Ag2PbSnF8 (space group P2/m) / DFT-r2SCAN / electron density of states mass 0.98 m_e / effective density of conduction states at 300 K 2.4e+19 per cm³ / distance to the next conduction band 1.56 eV / hole mass 8.1 m_e / hole density of states mass 11 m_e / effective density of valence states at 300 K 9e+20 per cm³
K4Mn3Cl10 (space group I4/mmm) / r2SCAN+U+rVV10 / electron density of states mass 2.6 m_e / effective density of conduction states at 300 K 1e+20 per cm³ / distance to the next conduction band of its spin 0.01 eV / hole mass 5.7 m_e / hole density of states mass 4.6 m_e / effective density of valence states at 300 K 2.5e+20 per cm³
KFeAs2O7 (space group P-1) / r2SCAN+U / electron density of states mass 13 m_e / effective density of conduction states at 300 K 1.2e+21 per cm³ / distance to the next conduction band of its spin 0.00 eV / distance to the conduction bottom of the other spin 0.10 eV / hole mass 18 m_e / hole density of states mass 11 m_e
C6H14CuN2O5 (space group C2/c) / r2SCAN+rVV10 / electron density of states mass 16 m_e / effective density of conduction states at 300 K 1.6e+21 per cm³ / distance to the next conduction band of its spin 1.95 eV / hole mass 27 m_e / hole density of states mass 16 m_e / effective density of valence states at 300 K 1.6e+21 per cm³
Na2CeTiCl8 (space group P2/m) / r2SCAN+U+rVV10 / electron density of states mass 7.5 m_e / effective density of conduction states at 300 K 5.2e+20 per cm³ / distance to the next conduction band of its spin 0.01 eV / distance to the conduction bottom of the other spin 0.63 eV / hole density of states mass 23 m_e / effective density of valence states at 300 K 2.7e+21 per cm³
Rb3Tm2SbTe6 (space group C2/m) / r2SCAN+rVV10 / electron density of states mass 2.5 m_e / effective density of conduction states at 300 K 9.9e+19 per cm³ / distance to the next conduction band 0.04 eV / hole mass 1.1 m_e / hole density of states mass 5.0 m_e / effective density of valence states at 300 K 2.8e+20 per cm³
Fr2Mn3S4 (space group Ibam) / r2SCAN+rVV10 / electron density of states mass 3.2 m_e / effective density of conduction states at 300 K 1.4e+20 per cm³ / distance to the next conduction band of its spin 0.01 eV / hole mass 5.3 m_e / hole density of states mass 8.1 m_e / effective density of valence states at 300 K 5.8e+20 per cm³
Ba3ZrSn2O9 (space group P-3m1) / DFT-r2SCAN / electron density of states mass 0.36 m_e / effective density of conduction states at 300 K 5.4e+18 per cm³ / distance to the next conduction band 1.55 eV / hole mass 2.0 m_e / hole density of states mass 6.5 m_e / effective density of valence states at 300 K 4.2e+20 per cm³
CsTlGeBr2Cl2 (space group I4mm) / r2SCAN+rVV10 / electron density of states mass 1.0 m_e / effective density of conduction states at 300 K 2.5e+19 per cm³ / distance to the next conduction band 0.00 eV / hole mass 0.22 m_e / hole density of states mass 0.72 m_e / effective density of valence states at 300 K 1.5e+19 per cm³
K2PbZrS4 (space group P2/m) / r2SCAN+rVV10 / electron density of states mass 1.4 m_e / effective density of conduction states at 300 K 4.2e+19 per cm³ / distance to the next conduction band 1.22 eV / hole mass 0.44 m_e / hole density of states mass 0.58 m_e / effective density of valence states at 300 K 1.1e+19 per cm³
CuGaMo2O8 (space group C2/c) / DFT-r2SCAN / electron density of states mass 2.0 m_e / effective density of conduction states at 300 K 7e+19 per cm³ / distance to the next conduction band 0.31 eV / hole mass 4.0 m_e / hole density of states mass 6.4 m_e / effective density of valence states at 300 K 4e+20 per cm³
Cs3Ca2H7 (space group I4/mmm) / DFT-r2SCAN / electron density of states mass 2.2 m_e / effective density of conduction states at 300 K 8.1e+19 per cm³ / distance to the next conduction band 0.47 eV / hole mass 1.6 m_e / hole density of states mass 3.4 m_e / effective density of valence states at 300 K 1.6e+20 per cm³
Rb2Cu2US4 (space group C2/m) / DFT-r2SCAN / electron density of states mass 9.8 m_e / effective density of conduction states at 300 K 7.7e+20 per cm³ / distance to the next conduction band of its spin 0.15 eV / hole mass 2.0 m_e / hole density of states mass 5.2 m_e / effective density of valence states at 300 K 3e+20 per cm³
BaCa3Si10O6N12 (space group P1) / DFT-r2SCAN / electron density of states mass 1.1 m_e / effective density of conduction states at 300 K 2.8e+19 per cm³ / distance to the next conduction band 1.12 eV / hole mass 2.2 m_e / hole density of states mass 3.3 m_e / effective density of valence states at 300 K 1.5e+20 per cm³
MnGeF4 (space group C2/c) / r2SCAN+U / electron density of states mass 3.9 m_e / effective density of conduction states at 300 K 1.9e+20 per cm³ / distance to the next conduction band of its spin 0.00 eV / hole mass 5.3 m_e / hole density of states mass 7.2 m_e / effective density of valence states at 300 K 4.9e+20 per cm³
Bi14Mo5O36 (space group C2) / DFT-r2SCAN / electron density of states mass 5.2 m_e / effective density of conduction states at 300 K 3e+20 per cm³ / distance to the next conduction band 0.00 eV / hole mass 18 m_e / hole density of states mass 15 m_e / effective density of valence states at 300 K 1.5e+21 per cm³
C14H19NO3 (space group P21) / r2SCAN+rVV10 / electron density of states mass 18 m_e / effective density of conduction states at 300 K 1.8e+21 per cm³ / distance to the next conduction band 0.00 eV / hole mass 19 m_e / hole density of states mass 12 m_e / effective density of valence states at 300 K 1e+21 per cm³
LiInThBr6 (space group P-31c) / r2SCAN+rVV10 / electron density of states mass 31 m_e / effective density of conduction states at 300 K 4.4e+21 per cm³ / distance to the next conduction band 0.00 eV / hole mass 0.79 m_e / hole density of states mass 0.76 m_e / effective density of valence states at 300 K 1.7e+19 per cm³
Ca2LaUS6 (space group R3) / r2SCAN+rVV10 / electron density of states mass 17 m_e / effective density of conduction states at 300 K 1.7e+21 per cm³ / distance to the next conduction band of its spin 0.01 eV / hole density of states mass 27 m_e / effective density of valence states at 300 K 3.6e+21 per cm³ / distance to the next valence band of its spin 0.54 eV
ZrCoBi (space group F-43m) / DFT-r2SCAN / electron density of states mass 3.8 m_e / effective density of conduction states at 300 K 1.9e+20 per cm³ / distance to the next conduction band 0.93 eV / hole mass 1.3 m_e / hole density of states mass 5.5 m_e / effective density of valence states at 300 K 3.2e+20 per cm³
Sn3O4 (space group P42/mbc) / DFT-r2SCAN / electron density of states mass 0.34 m_e / effective density of conduction states at 300 K 5e+18 per cm³ / distance to the next conduction band 0.31 eV / hole mass 1.4 m_e / hole density of states mass 3.0 m_e / effective density of valence states at 300 K 1.3e+20 per cm³
AuTcBr6 (space group C2/m) / r2SCAN+rVV10 / electron density of states mass 5.7 m_e / effective density of conduction states at 300 K 3.4e+20 per cm³ / distance to the next conduction band of its spin 0.00 eV / hole mass 2.0 m_e / hole density of states mass 2.9 m_e / effective density of valence states at 300 K 1.3e+20 per cm³
Ca2AuBi (space group Fm-3m) / r2SCAN+rVV10 / electron density of states mass 0.57 m_e / effective density of conduction states at 300 K 1.1e+19 per cm³ / distance to the next conduction band 0.19 eV / hole mass 0.088 m_e / hole density of states mass 0.32 m_e / effective density of valence states at 300 K 4.5e+18 per cm³
Rb2CeTe3O12 (space group R-3m) / DFT-r2SCAN / electron density of states mass 1.6 m_e / effective density of conduction states at 300 K 5.2e+19 per cm³ / distance to the next conduction band 0.16 eV / hole mass 2.3 m_e / hole density of states mass 6.5 m_e / effective density of valence states at 300 K 4.1e+20 per cm³